DFT results

Crystal  Space group  Theory  Remark  Result
ordered Mg1.5Hg0.5MnS3  P3m1, trigonal  HSE06  not the ground state  ρ 3.428 g/cm^3; mean NN distance 2.460 angstrom; a-axis lattice constant 4.061 angstrom; lattice parameter c 19.53 angstrom; ⟨dNN⟩ (Mn site, 4-fold coordination) 2.458 angstrom
PbSi7  R3, rhombohedral  PET-OMAD-S (machine-learned potential)  -  shear modulus (VRH average) 42.11 GPa; VRH-averaged elastic modulus E 104.1 GPa; elastic stiffness coefficient c11 114.1 GPa; elastic stiffness coefficient c12 33.45 GPa; elastic stiffness coefficient c13 40.65 GPa; elastic stiffness coefficient c33 139.1 GPa